Calculated properties

Mg3BiPAs2 (P-6m2, No. 187), at a pressure of 0.5 GPa by DFT (PBEsol) → lowest zone-center optical phonon frequency (negative if imaginary) -28.15 cm⁻¹
ThBiSe (P4/nmm) by DFT (PBEsol) → lowest zone-center optical phonon frequency (negative if imaginary) 53.09 cm⁻¹